MACE-MPA-0+D3(BJ) (machine-learned potential) gives HfZr2TiS6O2 (C2) a highest zone-center phonon frequency of the computed cell of 591.9 cm^-1.
PBE gives Na2LaLuO4 (No. 119) an enthalpy of formation of -2.73 eV atom⁻¹.